formula & space group & theory & volume [Å³ per atom] \\
\hline
Ca2Au2Al3 & C2/m & r²SCAN & 20.9 \\